DFT results

Ba2MgAsSb (Cmc21), (100) surface, 9.5 Å film
functional: HISS+SOC
ionization energy: 3.88 eV

Sn3PtS8 (R-3m), sheet, 2 layers
functional: HSE06+D3
ionization energy: 7.09 eV

monoclinic Sc<sub>2</sub>Bi<sub>2</sub>Sb<sub>2</sub>Te<sub>9</sub> (Cm), free-standing 2D crystal, 2 layers
functional: HSE03
ionization energy: 5.19 eV

monoclinic RbKBi<sub>2</sub>O<sub>4</sub> (C2), (100) slab, 16.3 Å film
functional: hybrid DFT (HSE06)
ionization energy: 5.65 eV

SrCa4S5 (C2/m), (110) surface, 11.4 Å film
functional: hybrid DFT (HSE06)
ionization energy: 5.17 eV

KGdPdO3 (C2/m), (100) surface, 18.8 Å film
functional: DFT (r2SCAN)
ionization energy: 3.37 eV

hexagonal RbAlPH (P6<sub>3</sub>mc), (11-20) slab, 5.9 Å film
functional: DFT (r2SCAN)
ionization energy: 3.64 eV

monoclinic In<sub>2</sub>AlAs<sub>3</sub> (C2), (100) slab, 6.3 Å film
functional: DFT (r2SCAN)
ionization energy: 5.29 eV

rhombohedral Bi<sub>2</sub>S<sub>3</sub> (R-3c), (0001) slab, 12.4 Å film
functional: DFT (r2SCAN)
ionization energy: 4.94 eV

Fr2RbSb (P63/mmc), (0001) surface, 12.0 Å film
functional: mBEEF
ionization energy: 2.04 eV

AgZnVO4 (I-4), (100) surface, 10.1 Å film
functional: DFT (PBEsol)
ionization energy: 6.89 eV

orthorhombic Ga<sub>2</sub>BN<sub>3</sub> (Imm2), (100) slab, 5.9 Å film
functional: HLE17
ionization energy: 6.63 eV

monoclinic PdAgF<sub>4</sub> (P2<sub>1</sub>/c), (001) slab, 11.2 Å film
functional: WC
ionization energy: 6.70 eV

orthorhombic ScAgSe<sub>2</sub> (P2<sub>1</sub>2<sub>1</sub>2<sub>1</sub>), (010) slab, 9.8 Å film
functional: DFT (PBEsol)
ionization energy: 5.64 eV

beta-BiFeO3 (Pnma), (100) surface, 5.5 Å film
functional: DFT (r2SCAN)
remark: not the ground state
ionization energy: 5.15 eV

orthorhombic BiInSe<sub>3</sub> (Pnma), (010) slab, 6.1 Å film
functional: hybrid DFT (HSE06)
ionization energy: 5.96 eV